DFT results

formula  method  result
SiO<sub>2</sub> with the CAN topology and 2 –CF<sub>2</sub>– linkages  Ours   (rVV10)  static dielectric constant ε<sub>s</sub> 3.49; energy released on binding H<sub>2</sub>O 32.5 kJ/mol; density ρ 1.94 g/cm³
ATO-type SiO2 with 6 NH bridges  PBE perturbation theory for the electronic part and Born charges, with r2SCAN-D4 force constants  static dielectric constant ε<sub>s</sub> 3.85
ZIF with beryllium centers, chlorine at ring sites 4 and 5, and bromine at site 2  PBE perturbation theory with r2SCAN-D4 force constants  static dielectric constant ε<sub>s</sub> 2.73
ZIF with zinc centers, nitrogen at ring sites 4 and 5, and chlorine at site 2  PBE perturbation theory with r2SCAN-D4 force constants  static dielectric constant ε<sub>s</sub> 2.05
ZIF with beryllium centers, nitrogen at ring sites 4 and 5, and bromine at site 2  PBE perturbation theory with r2SCAN-D4 force constants  static dielectric constant ε<sub>s</sub> 2.21
ZIF with beryllium centers, hydrogen at ring sites 4 and 5, and chlorine at site 2  PBE perturbation theory with r2SCAN-D4 force constants  static dielectric constant ε<sub>s</sub> 2.20
ZIF with magnesium centers, fluorine at ring sites 4 and 5, and chlorine at site 2  Ours   (PBE-D3)  static dielectric constant ε<sub>s</sub> 2.06; density ρ 1.16 g/cm³; largest included sphere diameter 10.3 Å